At the r2SCAN level, the calcium bismuth oxide CaBiO3 [#146] shows an E_nonpolar − E_polar of 76.4 meV/atom.